Computed values

1. a-SiO2 slab with 4.1 surface OH per nm², reaction O-H* + Hf(NEtMe)4 → O-Hf(NEtMe)3* + HNEtMe (Hf(NEtMe)4 = tetrakis(ethylmethylamido)hafnium) at a full inhibitor layer of (dimethylamino)trimethylsilane (bound by SiMe3(NMe2) + H* → SiC3H9* + C2H7N; 2.8 per nm²), 1.45 nm² cell, gas at 10 Pa: transition-state theory on HSE06-D3(BJ)//r2SCAN+rVV10 (remark: not checked against measurements; an unconfirmed saddle; one patch of a glass that a learned potential made; the slab has a lower form; with estimated vibrations) Arrhenius activation energy for reaction from the adsorbed state (250 °C) 2.01 eV, log10 k_fwd (k_fwd in s⁻¹, adsorbed reactant) at 250 °C -10.7, log10 of the backward rate constant (s⁻¹) at 250 °C 6.9, log10 of the reactive sticking probability at 250 °C -24.8
2. bare (100) face of TiN, reaction MoO2Cl2 → MoO2Cl* + Cl* at a full inhibitor layer of 1,2,4-triazole (bound by triazole → C2H2N3* + ½ H2; 5.6 per nm²), 1.78 nm² cell, gas at 10 Pa: transition-state theory on rev-vdW-DF2//r2SCAN+rVV10 (remark: not checked against measurements; its electronic state is in doubt; with estimated vibrations) Arrhenius activation energy for reaction from the adsorbed state (400 °C) 1.98 eV, log10 k_fwd (k_fwd in s⁻¹, adsorbed reactant) at 400 °C -1.6, log10 of the gross forward rate per site in s⁻¹ at 400 °C, not corrected for the reverse reaction -10.8
3. amorphous Si3N4 with surface densities of 4.3 NH2 and 4.3 NH per nm², reaction [C11H19O2]* + Mo(CO)6 → [C11H19O2]Mo(CO)5* + CO at a full inhibitor layer of 2,2,6,6-tetramethyl-3,5-heptanedione (enol) (bound by Hthd + NH2* → C11H19O2* + NH3; 1.7 per nm²), 1.16 nm² cell, gas at 10 Pa: transition-state theory on optB88-vdW//r2SCAN+rVV10 (remark: not checked against measurements; its edge-sharing tetrahedra may be unusually reactive; one patch of a glass that a learned potential made; the slab has a lower form; with estimated vibrations) Arrhenius activation energy for reaction from the adsorbed state (250 °C) 1.99 eV, log10 k_fwd (k_fwd in s⁻¹, adsorbed reactant) at 250 °C -6.9, log10 of the backward rate constant (s⁻¹) at 250 °C 9.3, log10 of the reactive sticking probability at 250 °C -18.7
4. bare W(110), reaction Mo(CO)6 → Mo(CO)5* + CO* at a full inhibitor layer of pyrrole (bound by pyrrole → C4H4N* + ½ H2; 4.7 per nm²), 1.48 nm² cell, gas at 10 Pa: transition-state theory on r2SCAN+rVV10 (remark: not checked against measurements; an unconfirmed saddle; the inhibitors move aside, over an unknown barrier; with estimated vibrations) Arrhenius activation energy for reaction from the adsorbed state (250 °C) 1.63 eV, log10 A (s⁻¹), reaction from the adsorbed state, 250 °C 10.0, log10 k_fwd (k_fwd in s⁻¹, adsorbed reactant) at 250 °C -5.7, log10 of the backward rate constant (s⁻¹) at 250 °C -4.6, log10 of the reactive sticking probability at 250 °C -16.6
5. bare Cu(111), reaction CoCp2 → Co(C5H5)* + C5H5* (CoCp2 = bis(cyclopentadienyl)cobalt) at a full inhibitor layer of acetylacetone (enol) (bound by Hacac → C5H7O2* + ½ H2; 2.7 per nm²), 1.48 nm² cell, gas at 10 Pa: transition-state theory on optB88-vdW//r2SCAN+rVV10 (remark: not checked against measurements; a spectator ligand has slipped on or left its metal; from a constrained structure, not a true saddle; the inhibitors move aside, over an unknown barrier; with estimated vibrations) Arrhenius activation energy for reaction from the adsorbed state (250 °C) 1.80 eV, log10 k_fwd (k_fwd in s⁻¹, adsorbed reactant) at 250 °C -4.7, log10 of the backward rate constant (s⁻¹) at 250 °C 2.1, log10 of the gross forward rate per site in s⁻¹ at 250 °C, not corrected for the reverse reaction -9.3
6. amorphous Al2O3 with 7.2 OH per nm², reaction OH* + iPrOH → OiPr* + H2O (iPrOH = isopropanol), 1.11 nm² cell, gas at 10 Pa: transition-state theory on ωB97M-V//r2SCAN+rVV10 (remark: r2SCAN+rVV10 missed its lab check on sticking probabilities; one patch of a glass that a learned potential made; the slab has a lower form) Arrhenius activation energy for reaction from the adsorbed state (250 °C) 0.99 eV, log10 k_fwd (k_fwd in s⁻¹, adsorbed reactant) at 250 °C 2.7, log10 of the backward rate constant (s⁻¹) at 250 °C 7.9, log10 of the reactive sticking probability at 250 °C -3.6
7. pristine Ru(0001), reaction Hf(MeCp)2Me(OMe) → C14H19HfO* + H* (by C-H scission; Hf(MeCp)2Me(OMe) = methoxo(methyl)bis(methylcyclopentadienyl)hafnium) at a full inhibitor layer of trimethoxy(propyl)silane (bound by Si(nPr)(OMe)3 → SiC6H15O3* + ½ H2; 1.9 per nm²), less one molecule per cell,, 1.57 nm² cell, gas at 10 Pa: transition-state theory on optB88-vdW//r2SCAN+rVV10 (remark: not checked against measurements; an unconfirmed saddle; other bonds change too; with estimated vibrations) Arrhenius activation energy for reaction from the adsorbed state (250 °C) 1.12 eV, log10 k_fwd (k_fwd in s⁻¹, adsorbed reactant) at 250 °C 2.3, log10 of the backward rate constant (s⁻¹) at 250 °C 2.6, log10 of the reactive sticking probability at 250 °C -2.4
8. a-HfO2 slab with 6.7 surface OH per nm², reaction O-H* + Hf(MeCp)2Me2 → O-Hf(MeCp)2Me* + CH4 (Hf(MeCp)2Me2 = dimethylbis(methylcyclopentadienyl)hafnium), 1.19 nm² cell, gas at 10 Pa: transition-state theory on optB88-vdW//r2SCAN+rVV10 (remark: r2SCAN+rVV10 missed its lab check on sticking probabilities; a higher saddle may lie on the way; an approximate top, which may be no true saddle; crowded by its periodic images; one patch of a glass that a learned potential made) Arrhenius activation energy for reaction from the adsorbed state (250 °C) 0.88 eV, log10 k_fwd (k_fwd in s⁻¹, adsorbed reactant) at 250 °C 2.6